First-principles data

## C14H16Ag2N6O8 (#2), under 4 GPa pressure
B3LYP results
calculated smallest direct gap: 4.207 eV